Calculated properties

According to HSE06+D3, InNHCl (Pmn21) has a formation energy from the elements of -0.65 eV per atom. According to r2SCAN meta-GGA, a (112) slab of TiNb₃Re₂B₄ (Pmm2) has a surface energy of 2.79 J/m^2. At the r2SCAN meta-GGA level, a (110) slab of CuCd₂₆Se₂₆I (F4̄3m) shows a surface energy of 0.36 J/m^2. According to r2SCAN+rVV10, a (112) slab of HgB₄As₄S (I4̄) (remark: may be polar) has a surface energy of 0.68 J/m^2. At the r2SCANh level, KNaGe₂O₅ (P2₁/c) shows a volume per atom of 15.7 Å^3/atom. According to r2SCAN+rVV10, Cs₃RbTaO₄ (Ima2) has a volume per atom of 33.6 Å^3/atom. At the r2SCAN meta-GGA level, a (110) slab of VCrB₈ (Pmmm) (nonmagnetic calculation) shows a surface energy of 2.89 J/m^2. At the r2SCAN meta-GGA level, the (10-17) surface of Zr3Ta2N4 (P63/mmc) shows a work function φ of 3.32 eV.